DFT results

- 3C-SiC (F-43m), Ta on C's site, with the pure elements as reservoirs: r2SCAN with HSE06 band edges (remark: not converged with the cell's size; not checked against measurements) defect formation energy with E<sub>F</sub> halfway between the VBM and CBM 8.09 eV, most stable charge state with the Fermi level at midgap 1 e
- ferroelectric TaLiO<sub>3</sub> (R3c, rhombohedral), interstitial P atom, μ<sub>i</sub> = μ<sub>i</sub>(pure element) for every species: DFT-HSE06 (remark: a lower state may be missing; an unsure finite-size correction; not checked against measurements) defect formation energy with E<sub>F</sub> halfway between the VBM and CBM -1.40 eV, most stable charge state with the Fermi level at midgap 5 e, E<sub>form</sub> at the VBM (q = +5) -15.12 eV
- rutile (TiO<sub>2</sub>), substitutional Sr impurity at the Ti site, μ<sub>i</sub> = μ<sub>i</sub>(pure element) for every species: DFT-HSE06 (remark: a hybrid suits this metal reservoir poorly; not checked against measurements) defect formation energy with E<sub>F</sub> halfway between the VBM and CBM 5.10 eV, most stable charge state with the Fermi level at midgap -2 e, E<sub>form</sub> at the VBM (q = 0) 7.74 eV, E<sub>form</sub> at the VBM (q = -1) 7.99 eV, E<sub>form</sub> at the VBM (q = -2) 8.51 eV
- ZnInGaO4 (R3m), Be on Zn's site, with the pure elements as reservoirs: DFT-HSE06 (remark: not checked against measurements) defect formation energy with E<sub>F</sub> halfway between the VBM and CBM -1.66 eV, most stable charge state with the Fermi level at midgap 0.00 e, E<sub>form</sub> at the VBM (q = 0) -1.66 eV